According to r2SCAN, an Zn atom dissolved interstitially in amorphous Ru50Ta50 (initially placed in the largest voids and relaxed, averaged over sites) (remark: not checked against measurements; a learned potential made the glass; some hops end in hardly any well) has an E_sol(TS) of the lowest-barrier hop, ref. bulk Zn of 1.52 eV.